Computed values

HfO2 in Pca21, Ti on Hf's site next to Zr on Hf's site, charge -1, spin 1/2, about C1 symmetry, nucleus: Hf with 7 O at 2.05 to 2.29 Å, 3.37 Å from the atom with the most spin / DD-PBE0 on HSE06 geometries (remark: hardly checked against measurements for such a metal; the electron may be partly the host's own; the isotropic part lacks core polarization) / isotropic component of the ¹⁷⁷Hf hyperfine tensor 7.38 MHz / dipolar ¹⁷⁷Hf hyperfine coupling constant T (A∥ = a_iso + 2T) -0.21 MHz
ordered Hf0.5Zr0.5O2 in #7, Y_Hf, polar orthorhombic phase, Hf and Zr in alternate (001) planes, charge 0, spin 1/2, about C1 symmetry, nucleus: Hf with 7 O at 2.02 to 2.22 Å, 2.21 Å from the atom with the most spin / DD-PBE0 on HSE06 geometries (remark: a lower, rearranged state exists; the defect's images may have set the spin's place; the isotropic part lacks core polarization) / isotropic component of the ¹⁷⁷Hf hyperfine tensor -20.8 MHz / dipolar ¹⁷⁷Hf hyperfine coupling constant T (A∥ = a_iso + 2T) -0.73 MHz